Crystal & Space group & System & Method & Remark & Result \\
\hline
Fe3ZnCd2 & P4/mmm & - & DFT-LDA & - & elastic stiffness c13 123.9 GPa; elastic stiffness c33 181.8 GPa; elastic stiffness c44 90.98 GPa; maximum atom-resolved spin moment 2.474 μ_B; MAE (positive for easy axis) 0.060 meV/atom; magnetocrystalline anisotropy energy per unit volume (positive values favor an easy axis) 0.706 MJ/m³ \\
Rb2NaP & P63/mmc & - & DFT (r2SCAN) & - & elastic stiffness c13 9.88 GPa; elastic stiffness c33 21.62 GPa; elastic stiffness c44 10.30 GPa; Poisson's ratio (Voigt–Reuss–Hill average) 0.244; longitudinal wave speed c_L in a polycrystal 3.302 km/s; transverse acoustic velocity v_T in polycrystalline form 1.921 km/s \\
VMo3S7Se & P3m1 & cell parameters taken from NbMo3S7Se & rVV10 & - & elastic stiffness c13 9.41 GPa; elastic stiffness c33 46.16 GPa; elastic stiffness c44 11.26 GPa; maximum atom-resolved spin moment 0.809 μ_B; Poisson's ratio (Voigt–Reuss–Hill average) 0.241 \\
BaHSeBr & P63mc & - & DFT (r2SCAN) & - & elastic stiffness c13 10.85 GPa; elastic stiffness c33 15.75 GPa; elastic stiffness c44 11.01 GPa; Poisson's ratio (Voigt–Reuss–Hill average) 0.382 \\
Eu2Zn2GeSn & P-6m2 & - & hybrid DFT (HSE06) & doubtful: it relaxed to a cell whose proportions differ from the given one's by over 8% & elastic stiffness c13 24.68 GPa; elastic stiffness c33 44.77 GPa; elastic stiffness c44 35.23 GPa; maximum atom-resolved spin moment 6.988 μ_B; Poisson's ratio (Voigt–Reuss–Hill average) 0.185; longitudinal wave speed c_L in a polycrystal 3.644 km/s \\
PdAuSb2 & P-3m1 & at p = 2 GPa & WC & - & elastic stiffness c13 82.62 GPa; elastic stiffness c33 185.3 GPa; elastic stiffness c44 28.27 GPa; Poisson's ratio (Voigt–Reuss–Hill average) 0.415; longitudinal wave speed c_L in a polycrystal 3.676 km/s; transverse acoustic velocity v_T in polycrystalline form 1.400 km/s \\
CrCoPd6 & P4/mmm & - & DFT (PBEsol) & not the ground state & elastic stiffness c13 162.7 GPa; elastic stiffness c33 247.1 GPa; elastic stiffness c44 106.0 GPa; maximum atom-resolved spin moment 2.813 μ_B; Poisson's ratio (Voigt–Reuss–Hill average) 0.329; longitudinal wave speed c_L in a polycrystal 5.140 km/s \\
Cr2CdC & R3m & cell parameters taken from Cr2AlC & DFT (PBEsol) & - & elastic stiffness c13 208.2 GPa; elastic stiffness c33 474.3 GPa; elastic stiffness c44 139.1 GPa; Poisson's ratio (Voigt–Reuss–Hill average) 0.288; longitudinal wave speed c_L in a polycrystal 7.360 km/s; transverse acoustic velocity v_T in polycrystalline form 4.019 km/s \\
KBaBi & P-62m & - & DFT (r2SCAN) & - & elastic stiffness c13 12.76 GPa; elastic stiffness c33 42.23 GPa; elastic stiffness c44 13.81 GPa; Poisson's ratio (Voigt–Reuss–Hill average) 0.254; longitudinal wave speed c_L in a polycrystal 2.785 km/s; transverse acoustic velocity v_T in polycrystalline form 1.599 km/s \\
UFe6Ge6 & P6/mmm & - & DFT (PBEsol) & - & elastic stiffness c13 83.90 GPa; elastic stiffness c33 339.7 GPa; elastic stiffness c44 52.29 GPa; maximum atom-resolved spin moment 1.403 μ_B; Poisson's ratio (Voigt–Reuss–Hill average) 0.314; longitudinal wave speed c_L in a polycrystal 5.139 km/s \\
1T-TiS2 & - & - & DFT-LDA & - & elastic stiffness c13 15.60 GPa; elastic stiffness c33 67.04 GPa; elastic stiffness c44 23.90 GPa; Poisson's ratio (Voigt–Reuss–Hill average) 0.199 \\
Hf2Co2Pt & P4/mbm & - & DFT (r2SCAN) & - & elastic stiffness c13 143.4 GPa; elastic stiffness c33 220.9 GPa; elastic stiffness c44 85.71 GPa; maximum atom-resolved spin moment 1.083 μ_B; Poisson's ratio (Voigt–Reuss–Hill average) 0.334; longitudinal wave speed c_L in a polycrystal 4.285 km/s \\
Ca3Cr2O7 & I4/mmm & - & DFT (PBEsol) & not the ground state & elastic stiffness c13 107.4 GPa; elastic stiffness c33 282.7 GPa; elastic stiffness c44 90.28 GPa; maximum atom-resolved spin moment 1.508 μ_B; Poisson's ratio (Voigt–Reuss–Hill average) 0.291; longitudinal wave speed c_L in a polycrystal 8.177 km/s \\
Mg2CuScS4 & I-42m & - & DFT (PBEsol) & - & elastic stiffness c13 61.46 GPa; elastic stiffness c33 82.75 GPa; elastic stiffness c44 23.85 GPa; Poisson's ratio (Voigt–Reuss–Hill average) 0.389; longitudinal wave speed c_L in a polycrystal 5.653 km/s; transverse acoustic velocity v_T in polycrystalline form 2.411 km/s \\
Nb2Mn4GeSi & P4/mmm & - & DFT (r2SCAN) & doubtful: it relaxed to a cell whose proportions differ from the given one's by over 8% & elastic stiffness c13 51.46 GPa; elastic stiffness c33 237.8 GPa; elastic stiffness c44 57.16 GPa; maximum atom-resolved spin moment 3.376 μ_B; Poisson's ratio (Voigt–Reuss–Hill average) 0.283; longitudinal wave speed c_L in a polycrystal 4.961 km/s \\
MoRuSi & P-6m2 & cell parameters taken from MoRuGe & DFT (r2SCAN) & - & elastic stiffness c13 77.07 GPa; elastic stiffness c33 445.4 GPa; elastic stiffness c44 65.94 GPa; Poisson's ratio (Voigt–Reuss–Hill average) 0.339; longitudinal wave speed c_L in a polycrystal 6.143 km/s; transverse acoustic velocity v_T in polycrystalline form 3.031 km/s \\
Mg3WO6 & R3 & - & DFT (r2SCAN) & - & elastic stiffness c13 88.28 GPa; elastic stiffness c33 278.6 GPa; elastic stiffness c44 81.65 GPa; Poisson's ratio (Voigt–Reuss–Hill average) 0.271; longitudinal wave speed c_L in a polycrystal 7.065 km/s; transverse acoustic velocity v_T in polycrystalline form 3.963 km/s \\
GaAl3P3As & R3m & cell parameters taken from GaAl3P3Sb & hybrid DFT (HSE06) & - & elastic stiffness c13 25.43 GPa; elastic stiffness c33 145.8 GPa; elastic stiffness c44 43.76 GPa; Poisson's ratio (Voigt–Reuss–Hill average) 0.201; longitudinal wave speed c_L in a polycrystal 6.649 km/s; transverse acoustic velocity v_T in polycrystalline form 4.066 km/s \\
RbLiHgTe2 & I-4m2 & - & DFT (PBEsol) & - & elastic stiffness c13 12.36 GPa; elastic stiffness c33 32.67 GPa; elastic stiffness c44 7.50 GPa; Poisson's ratio (Voigt–Reuss–Hill average) 0.290; longitudinal wave speed c_L in a polycrystal 2.441 km/s; transverse acoustic velocity v_T in polycrystalline form 1.327 km/s \\
AgFeRh4Al2 & P4/mmm & - & DFT (r2SCAN) & - & elastic stiffness c13 167.5 GPa; elastic stiffness c33 267.2 GPa; elastic stiffness c44 110.3 GPa; maximum atom-resolved spin moment 3.452 μ_B; Poisson's ratio (Voigt–Reuss–Hill average) 0.318; longitudinal wave speed c_L in a polycrystal 5.776 km/s \\
CaZn2Ga & R-3m & cell parameters taken from CaCu2Ga & DFT (PBEsol) & - & elastic stiffness c13 45.53 GPa; elastic stiffness c33 67.47 GPa; elastic stiffness c44 28.45 GPa; Poisson's ratio (Voigt–Reuss–Hill average) 0.315; longitudinal wave speed c_L in a polycrystal 4.427 km/s; transverse acoustic velocity v_T in polycrystalline form 2.299 km/s \\
SrEu4Mg & P4/mmm & - & hybrid DFT (HSE06) & - & elastic stiffness c13 10.08 GPa; elastic stiffness c33 18.42 GPa; elastic stiffness c44 14.48 GPa; maximum atom-resolved spin moment 7.292 μ_B; Poisson's ratio (Voigt–Reuss–Hill average) 0.223; longitudinal wave speed c_L in a polycrystal 2.459 km/s \\
AgPbSeF & P4/nmm & - & DFT (PBEsol) & - & elastic stiffness c13 54.15 GPa; elastic stiffness c33 73.11 GPa; elastic stiffness c44 29.08 GPa; Poisson's ratio (Voigt–Reuss–Hill average) 0.336; longitudinal wave speed c_L in a polycrystal 3.365 km/s; transverse acoustic velocity v_T in polycrystalline form 1.673 km/s \\
Mn2Ir3Ge & P63/mmc & - & DFT (r2SCAN) & not the ground state & elastic stiffness c13 130.2 GPa; elastic stiffness c33 343.7 GPa; elastic stiffness c44 35.21 GPa; maximum atom-resolved spin moment 4.288 μ_B; Poisson's ratio (Voigt–Reuss–Hill average) 0.359; longitudinal wave speed c_L in a polycrystal 4.599 km/s \\